Np2S3 (Pnma): theory against experiment

Density: lab: 8.9 g/cm³ (orthorhombic) | calculated: r2SCAN 8.21 g/cm³